Calculated properties

compound & space group & system & method & result \\
\hline
L12 TiCo$_3$ & - & Ni$_{\mathrm{Ti}}$, 1 of 8 replaced & DFT-PBEsol & DOS within ~0.4 eV of E$_F$ 1.203 states/eV per atom; spin polarization P close to the Fermi level -49.85 %; net spin magnetic moment per cell 24.76 μ_B; largest atomic spin magnetic moment 1.254 μ_B \\
Ti2CoGa & P4/mmm & (110) surface, 3.9 Å film & v2-sregTM & computed energy gap 0.00 eV \\
CdHg$_4$As$_2$I$_4$ & P2$_1$, monoclinic & - & DFT-PBEsol & lattice parameter a 7.972 angstrom; unit-cell parameter b 12.92 angstrom; c lattice constant 8.084 angstrom \\
RbLaSe$_2$ & R$\bar{3}$m, rhombohedral & - & DFT-HSE06 & computed energy gap 3.04 eV \\